Simulation summary

iridium dioxide (IrO2) (No. 136), Mn diffusing by the vacancy mechanism, substitutional on the Ir site, paired with V_Ir by RPBE on r2SCAN geometries (remark: not checked against measurements) → vacancy–solute binding energy, positive for attraction 0.08 eV
Ru2Al3 (No. 139), Hf diffusing by the vacancy mechanism, substitutional on the Al site, paired with V_Al by RPBE on r2SCAN geometries (remark: not checked against measurements; a lower, disordered structure isn't counted) → vacancy–solute binding energy, positive for attraction 0.01 eV
Mo3Al (No. 223), Ga diffusing by the vacancy mechanism, from substitutional Ga on the Mo sublattice plus an Mo vacancy, the most stable pair having Ga on an Al site by RPBE on r2SCAN geometries (remark: not checked against measurements; the host rearranges differently round the pair and the lone vacancy) → vacancy–solute binding energy, positive for attraction 1.01 eV
Nb4N3 (No. 139), Ir diffusing by the vacancy mechanism, substitutional on the Nb site, paired with V_Nb by optB86b-vdW on r2SCAN geometries (remark: not checked against measurements; the host rearranges differently round the pair and the lone vacancy) → vacancy–solute binding energy, positive for attraction 0.68 eV
RuTi (No. 221), Rh diffusing by the vacancy mechanism, substitutional on the Ru site, paired with V_Ru by r2SCAN (remark: not checked against measurements) → vacancy–solute binding energy, positive for attraction 0.14 eV
cobalt disilicide (CoSi2) (No. 225), Ir diffusing by the vacancy mechanism, from substitutional Ir on the Si sublattice plus an Si vacancy, the most stable pair having Ir on an Co site by PBEsol on r2SCAN geometries (remark: not checked against measurements; the host rearranges differently round the pair and the lone vacancy) → vacancy–solute binding energy, positive for attraction 0.43 eV
hafnium diboride (HfB2) (No. 191), Ti diffusing by the vacancy mechanism, substitutional on the Hf site, paired with V_Hf by RPBE on r2SCAN geometries (remark: not checked against measurements; may not be converged with the cell's size) → vacancy–solute binding energy, positive for attraction 0.00 eV
zirconium disilicide (ZrSi2) (No. 63), La diffusing by the vacancy mechanism, Si-site substitution with a V_Si partner, c < a < b setting by PBEsol on r2SCAN geometries (remark: not checked against measurements) → vacancy–solute binding energy, positive for attraction 2.59 eV